First-principles data

r2SCAN meta-GGA gives K3Ag2 in C2/c a mean atomic volume of 38.0 Å³ per atom. r2SCAN meta-GGA gives fluorite-type PtSn2 a phonon-limited resistivity at room temperature along the most conductive direction (r2SCAN) of 11.71 μΩ-cm, a maximum-to-minimum directional resistivity ratio from the r²SCAN functional of 1.00, a r2SCAN electron-phonon resistivity at 77 K in the Ziman approximation of 2.45 μΩ-cm, a temperature coefficient of the phonon-limited resistivity at room temperature in r2SCAN of 0.344 % per K, a τ_Drude (300 K, r2SCAN) of 12.0 fs and an unscreened plasma frequency ωp from the r²SCAN functional of 5.90 eV. AMSET without the carriers' screening of phonons (r²SCAN's bands fitted to HSE06's, with spin-orbit coupling) gives Ag2Al2Te3S in C2, No. 5 an AMSET-calculated electron mobility μe at 600 K of 132 cm² V⁻¹ s⁻¹, a maximum n-type power factor at 600 K (AMSET) of 5.7 μW/(cm K²), an AMSET thermopower at n = 10¹⁹ cm⁻³ and T = 600 K of -190 μV K⁻¹, a peak dimensionless figure of merit for electron carriers at 600 K with an assumed phonon thermal conductivity κph of 0.28, an AMSET-calculated n-type mobility at 600 K along the axis with the second-highest mobility of 129 cm² V⁻¹ s⁻¹ and a polar optical phonon scattering rate of electrons in the pure crystal at 600 K of 59.8 per ps. r2SCAN meta-GGA gives Ca3Ga4O9 in Cmm2, No. 35 a r²SCAN fraction of the positive part of CTE(300 K) compensated by modes with γi < 0 of 1 % and an αV/3 at room temperature (r2SCAN, full QHA) of 7.4 ×10⁻⁶ K⁻¹. r2SCAN meta-GGA gives Nb13Ge3 in Fm-3 a G of 75 GPa and a tensile modulus of 197 GPa. r²SCAN+U predicts that Ca4CrV3O12 in R-3 has a heat of formation of -2.90 eV/atom. r2SCAN meta-GGA gives NaF2 in I4/mmm, No. 139 a mass per unit volume of 2.77 g/cm3, an E_hull (compound itself excluded from the hull) of 49 meV atom⁻¹ and an E_coh of 2.88 eV/atom. r2SCAN meta-GGA gives MnNiAl2 in Fm-3m, No. 225 (NM calculation) a heat of formation of -0.31 eV/atom. r2SCAN meta-GGA predicts that Nb2PbC in P6_3/mmc, No. 194 has a net spin moment of 0.00 Bohr magnetons per atom. r2SCAN meta-GGA gives Fe6Ga2B in P-62m, No. 189 a heat of formation of -0.14 eV/atom. r2SCAN meta-GGA gives the (100) surface plane of SiTe2O8 in P-1, No. 2 an ionization potential (IP) of 6.50 eV. r2SCAN meta-GGA predicts that Si7P9H3 in P3, No. 143 (remark: without LO-TO splitting) has a highest phonon wavenumber at q = 0 (without LO–TO splitting) of 2202 cm^-1.